First-principles data

Mg6RhBi2 (space group P-62m), (10-10) surface, 14.0 Å film by PBEsol → calculated band gap 0.00 eV
RuW2HfO8 (space group #35), (010) surface, t_film = 3.4 Å by PBEsol → surface energy 1.09 J/m²
ZnAgSr (space group #189) by PET-OMat-S (machine-learned potential) → V/N 25.5 Å³/atom
Ta2NbMo3 (space group P4/mmm) by PBEsol → second-order elastic constant C33 410.7 GPa, second-order elastic constant C44 73.23 GPa, Hill-averaged Poisson ratio 0.331, aggregate compressional wave velocity V_P 5.393 km/s, polycrystalline transverse sound velocity 2.711 km/s, elastic Debye temperature θ_D 356.8 K